When a sheet of GeP is calculated with PBEsol, the calculated lowest direct bandgap is 1.696 eV.
We ran PBE+D3(BJ) on S2W (space group P6_3/mmc, No. 194) (-1% (0001) biaxial strain) and found that its calculated lowest direct bandgap is 1.979 eV. As measured, unstrained S2W (P63/mmc) has a smallest direct gap of 2.0 eV (300 K, A exciton transition energy, exciton binding not added).